A chromium substitutional on gallium (Cr_{Ga}) in gallium mononitride (charge 0, spin 3/2, about C1 symmetry, nucleus: Ga with 4 N at 1.95 Å, 3.2 Å from the atom with the most spin) was studied in PBEsol on HSE06 geometries (remark: the isotropic part lacks core polarization), where its Fermi contact term for ⁶⁹Ga equals 27.0 MHz and its ⁶⁹Ga anisotropic hyperfine parameter b (A∥ = a + 2b) equals 1.27 MHz.